First-principles data

Calculations on gaseous BCl2(NMe3) (name: dichloro(trimethylamine)boron) with binary-encounter-Bethe (BEB) theory on Hartree-Fock orbitals with an ωB97M-V threshold (remark: not checked against measurements) yield a total electron-impact ionization cross section at 50 eV of 17.6 Å², a total electron-impact ionization cross section at 70 eV of 18.6 Å², a total electron-impact ionization cross section at 100 eV of 18.0 Å², a total electron-impact ionization cross section at 200 eV of 14.1 Å², a total electron-impact ionization cross section at 500 eV of 8.19 Å² and a total electron-impact ionization cross section at 1000 eV of 4.94 Å².

With RPBE, we obtain for Si replacing Co at the coincidence heterointerface of CoSi(001) in the B20 structure and the N-terminated (111) face of TiN (6:15 surface-cell coincidence at 0° rotation, TiN strained by 1.5% and -2.4%, one antisite atom per 1.15 nm²) (remark: the same calculation in r2SCAN missed its lab check; an idealized interface, with no sites tried inside the TiN; the host has moments that may be an artifact; the interface was relaxed in a higher electronic state) a work-of-separation change per antisite atom, Rice–Wang, CoSi fracture surface (embrittling if negative) of 0.45 eV.

Calculations on Te_Ru at the unstable stacking fault along the 1/3[-12-10] slip path on (10-10) in ruthenium [No. 194] with r²SCAN yield a QTAIM charge of Te in the site adjacent to the fault plane of 0.16 e, a nearest-neighbour distance of Te at the site closest to the fault plane of 2.567 angstrom, a Bader charge of Te far from the fault of 0.16 e, a Te nearest-neighbour distance far from the fault plane of 2.702 angstrom and a relaxation volume at a bulk-like site far from the fault plane of 6.3 Å³.

With transition-state theory with Eckart tunneling on PW6B95-D3(BJ)//ωB97X-D3(BJ), we obtain for the addition channel of the gas-phase MoO2I2 + SiH2Cl2 reaction leading to MoO(SiH2ClO)ClI2 (remark: not checked against measurements; may be far slower at low pressure) a log10(k∞/cm³ molecule⁻¹ s⁻¹) at 100 °C of -24.3, a log10(k∞/cm³ molecule⁻¹ s⁻¹) at 200 °C of -22.4, a log10(k∞/cm³ molecule⁻¹ s⁻¹) at 300 °C of -21.2 and a log10(k∞/cm³ molecule⁻¹ s⁻¹) at 400 °C of -20.3.

With ωB97M-V//ωB97X-D3(BJ), we obtain for gaseous SnMe(NH2)2 (name: diamido(methyl)tin) a Sn 5p contribution to the orbital from which the electron is removed in vertical ionisation of 35 %, a N 2p contribution to the orbital from which the electron is removed in vertical ionisation of 28 %, a Sn 5s contribution to the orbital from which the electron is removed in vertical ionisation of 20 %, a C 2p contribution to the orbital from which the electron is removed in vertical ionisation of 9 %, a proportion of the orbital vacated on vertical ionisation lying outside the occupied shells of the free atoms of 4 % and an rms radius of the hole orbital for vertical ionization of 2.0 angstrom.

Calculations on the gas-phase dissociative ionization e⁻ + AcOEt → CH3C(O)OCH2⁺ + CH3 + 2 e⁻ (parent molecule: ethyl acetate) with r2SCAN-D4//ωB97X-D3(BJ) yield a thermochemical onset at 0 K of 10.77 eV.

With r2SCAN on r2SCAN+rVV10 geometries, we obtain for a C atom (bonded to H and 2 O) of intact adsorbed HCOOH on hydroxylated monoclinic HfO2(-111) surface (2.3 terminal OH/nm², 2.3 bridging OH/nm²) (coverage = 0.76/nm2) (remark: at best metastable, as a reacted form is lower; less sure, as electrons probably drifted into a level that the hole pulls down) a Bader charge of C with the core hole (hole charge included) of 0.53 e and an adsorbate's uptake of Bader electrons in response to core ionisation (overstates the charge transfer) of 0.36.

Calculations on polar orthorhombic (Pca21) ZrO2 with Y on 6.25% of the cation sites and Ta on 6.25% of the cation sites ((001) film under 0% biaxial strain, one quasirandom Zr28Y2Ta2O64 supercell, lowest of the unconstrained polarization-reversal paths found, 32 f.u. reversed) with r2SCAN+rVV10 (remark: not checked against measurements; its saddle is one of uniform reversal) yield a ferroelectric switching energy barrier of 32.3 meV per formula unit.

With r²SCAN, we obtain for Y3Cu4Sn4 [No. 71] (relaxed using the r2SCAN functional, a the shortest axis and c the longest) a ⟨vF⟩ of 6.78 ×10⁵ m/s.

Calculations on an O atom (bonded to 3 Zr at 2.09 to 2.20 Å; 3.2 Å from the defect's centre; 2.5 Å into the amorphous ZrO2 from the interface) at an O vacancy (charge +2; 0.3 Å into the amorphous Al2O3 from the interface) in a stack of a-ZrO2/a-Al2O3 stack with HSE06 ΔSCF (remark: atoms' shifts narrowly missed their lab check; one small model of the interface; includes a wider rearrangement of the stack; atoms move off their sites; the defect has rebonded away from its first site; not converged with the cell's size) yield an O 1s chemical shift from the average binding energy in the bulk-like region of the amorphous ZrO2 in the absence of the defect of 0.68 eV.

Calculations on the isolated neutral Al–Ar diatomic system (CM-frame energies, classical scattering off the repulsive wall of the lowest electronic state found) with scalar-relativistic CCSD(T) (remark: not checked against measurements; less sure, as one determinant describes the pair poorly) yield a diffusion cross section at 3000 eV of 0.305 Å².

Calculations on zinc-blende-type Zn0.67Mg0.33O alloyed with Y, with cation-site fractions of 4.17% Y and 2.08% compensating vacancies (fully relaxed, single Zn29Mg16Y2O48 SQS) with HSE06 on r2SCAN+rVV10 geometries (remark: this method missed its lab check) yield a calculated bandgap (counting any defect levels) of 3.04 eV.

With PBEsol on rescaled r2SCAN geometries, we obtain for a self-supporting film (orientation (111), thickness 2.97 nm) of niobium [No. 229] (31 monolayers, 300 K, transport along [10-1]) (remark: not checked against measurements; a slightly lower magnetic state may exist) a ballistic Landauer conductance per unit width at μ − EF = -0.2 eV of 35.6 G₀/nm, a ballistic Landauer conductance per unit width at μ − EF = -0.1 eV of 30.9 G₀/nm, a ballistic Landauer conductance per unit width at μ − EF = +0.1 eV of 27.0 G₀/nm and a ballistic Landauer conductance per unit width at μ − EF = +0.2 eV of 26.9 G₀/nm.

Calculations on the reactant complex of the gas-phase abstraction Nb((CH3)3CN)(N(CH3)2)3 + H → Nb((CH3)3CN)(CH3NCH2)(N(CH3)2)2 + H2 (in the doublet electronic state) with ωB97X-D3(BJ) yield a Nα − Nβ on the first reactant fragment of 0.85.

With r2SCAN-D4//ωB97X-D3(BJ), we obtain for the product complex of the gas-phase ligand exchange WF6 + AlH(CH3)2 → WHF5 + Al(CH3)2F (singlet) (remark: not checked against measurements) an enthalpy change from the free reactants at 298 K of -140.9 kJ mol⁻¹.

With r2SCAN + Kubo-Greenwood on PBEsol geometries, we obtain for randomly placed Al atoms on Ta sites in TaN [Fm-3m] (12.0 per 100 lattice sites, or 24% of the Ta sites, atoms at rest, averaged over directions) (remark: not checked against measurements; the perfect host distorts too; part may come from the host's own distortion) a residual resistivity ρ0 of 139 μΩ cm and a specific residual resistivity of the defects ρ0/c of 12 μΩ cm per % of sites.

Calculations on the gas-phase dissociative ionization e⁻ + Hmmp → CH3OCH2C(CH3)OH⁺ + CH3 + 2 e⁻ (parent molecule: 1-methoxy-2-methyl-2-propanol) with CCSD(T)//ωB97X-D3(BJ) yield a thermochemical onset at 0 K of 9.63 eV.

With ωB97M-V//ωB97X-D3(BJ), we obtain for the gas-phase dissociation GeH3(OSiMe3)⁺ → GeH3⁺ + OSiMe3 (remark: not checked against measurements) a ΔE of dissociation at 0 K of 3.23 eV.

With B3LYP-D4/C-PCM, we obtain for the first intermediate in the aqueous oxidation of the Si-H bond of SiHF2-H by HO2⁻ (3 further explicit waters, etchant at 1 mol/L, multistep oxidation; at this point: adduct) a length of the Si–H bond to the leaving group of 1.484 angstrom, a new-bond length d(Si–O) of 1.688 angstrom and a ∠(new bond, bond to LG) of 119 °.

With HSE06, we obtain for the Si self-interstitial in α-quartz silica [No. 154] (charge +1, spin 1/2, about C1 symmetry, nucleus: O with 2 Si at 1.59 to 1.60 Å, 3.29 Å from the atom with the most spin) (remark: the state is in doubt) a ¹⁷O HFC principal value Aii (lowest in magnitude) of -16.8 MHz, an intermediate-magnitude principal value of the ¹⁷O hyperfine tensor of -17.2 MHz, a principal component of A(¹⁷O) with the largest absolute value of -30.3 MHz and a core contribution to the ¹⁷O Fermi contact term of 3.06 MHz.

Calculations on a Ga-on-Si substitution paired with a C-site vacancy in 4H-silicon carbide (on a hexagonal Si lattice site and a quasi-cubic C lattice site, total spin moment 0 μB in the +1 charge state and 1 μB in the 0 charge state) with HSE06 yield a (1+/0) level relative to the valence band maximum of 2.09 eV and a (1+/0) level's depth below the conduction band minimum of 1.05 eV.

Calculations on the reaction O-H* + Ru(EtCp)2 → O-Ru(EtCp)* + EtCpH (Ru(EtCp)2 = bis(ethylcyclopentadienyl)ruthenium) at a full inhibitor layer of (dimethylamino)trimethylsilane (bound by SiMe3(NMe2) + H* → SiC3H9* + C2H7N; 3.4 per nm²) on a-InGaZnO4 (6.9 OH/nm²) (A = 1.16 nm² per cell) with rev-vdW-DF2//r2SCAN+rVV10 (remark: not checked against measurements; crowded by its periodic images; from a constrained structure, not a true saddle; one patch of a glass that a learned potential made; the slab has a lower form) yield a barrier height measured from the adsorbed state of 5.20 eV.

With ωB97X-D3(BJ), we obtain for gaseous Se(NMe2)(OH) (name: (dimethylamido)(hydroxo)selenium) a Hirshfeld charge of the selenium atom of 0.18 e, a Hirshfeld charge of the dimethylamido group of -0.05 e and a hydroxo ligand Hirshfeld charge q(OH) of -0.13 e.

With r2SCAN+rVV10//rev-vdW-DF2, we obtain for the CHCHCHCC + O → CCHCHCC + OH reaction with all species adsorbed on Mo(111) (remark: the same calculation in rev-vdW-DF2 missed its lab check) an activation energy relative to the separately adsorbed reactants of 0.92 eV.

Calculations on gaseous SnMe(vinyl) (name: methyl(vinyl)tin) with ωB97M-V//ωB97X-D3(BJ) yield an E(cation//cation) − E(cation//neutral) of -0.37 eV and an energy of the relaxed anion relative to the anion at the neutral geometry of -0.11 eV.

With r2SCAN+rVV10, we obtain for P21/c ZrO2 co-doped with 3.12% Sc on the cation sublattice and 1.56% F on the anion sublattice (fully relaxed, single Zr31ScO63F SQS) (remark: not checked against measurements) a shortest axis of the pseudocubic unit cell of 5.133 angstrom, a bpc (apc ≤ bpc ≤ cpc) of 5.223 angstrom and a long-axis lattice parameter of the pseudocubic cell of 5.298 angstrom.

Calculations on the dissociation step *CHCOH → *COH + *CH on the (111) facet of Rh with rev-vdW-DF2 (remark: this method missed its lab check; no saddle, as the path falls straight to the products) yield a barrier along the proposed path, relative to the adsorbed reactant of 0.44 eV and an apparent activation energy along the proposed path, relative to the reactant in the gas phase of -3.04 eV.

With r²SCAN, we obtain for a Zn atom (bonded to 4 O; 3.99 Å from the defect) at interstitial H (charge -1; as a hydroxyl; nearest metals Ga at 2.4 Å, Zn at 2.6 Å, In at 2.8 Å, In at 2.9 Å and Ga at 3.2 Å) in amorphous In-Ga-Zn-O (In:Ga:Zn = 1:4:1) (remark: such values missed their lab check; a learned potential made the glass; metals trap two of the electrons, and in HSE06 such forms are almost never as stable as charge +1) a ⁶⁷Zn NMR quadrupolar coupling parameter C_Q of 33.3 MHz and an EFG asymmetry parameter η of 0.76.

With r2SCAN+rVV10, we obtain for a short-circuited SrVO3/BaTiO3/SrVO3 (001) capacitor with a tetragonal P4mm film and SrO-terminated electrodes (17 cation planes thick, ending in TiO2, cubic perovskite SrVO3 strained to fit the film, abrupt single-domain model, at the interface that the polarization points toward) (remark: not checked against measurements) an interplanar distance from the film's interfacial cation layer to the nearest electrode plane of 1.88 angstrom, an intralayer buckling of the electrode's 1st layer of 0.04 angstrom, a Bader charge per unit area of the electrode half nearer the interface of 0.99 e/nm², a ⟨q_Bader⟩ of the film's outermost O atoms of -1.31 e and a Δz_max of the film's O beyond its outermost cations of -0.04 angstrom.

With ωB97M-V/SMD//B3LYP-D4 with 12 explicit outer waters plus a DLPNO-CCSD(T) correction found without them, we obtain for [NbOF4(H2O)]⁻ = [NbOF4(OH)]²⁻ + H⁺ (aqueous) (remark: the same calculation in ωB97M-V/SMD missed its lab check; the method's mean absolute error on like measurements is 1.9 log units) an acidity constant pK_a at 25 °C of 7.7.

Calculations on tetrakis(tert-butoxo)hafnium adsorbed on a full inhibitor layer of butanethiol (bound by BuSH → C4H9* + S* + ½ H2; 2.7 per nm²), less one molecule per cell, on bare W(110) (1.48 nm² cell) with transition-state theory on rev-vdW-DF2//r2SCAN+rVV10 (remark: not checked against measurements; with estimated vibrations) yield an activation energy for molecular desorption from the Arrhenius equation at 250 °C of 0.92 eV, a log10 k_des (k_des in s⁻¹) for desorption of the intact molecule at 150 °C of 9.9 and a log10 k_des (k_des in s⁻¹) for desorption of the intact molecule at 250 °C of 12.0.

With HSE06, we obtain for an N dangling bond (backed by two Si) near the interface of Si3N4 on the polar faces of GaN (3.4 Å into the amorphous Si3N4 from interface 2, the N face, (000-1), of GaN against Si3N4) (remark: one site in one model; this method missed its lab check) an A_iso(14N) of the atom with the highest spin population, q = 0 of 34.7 MHz.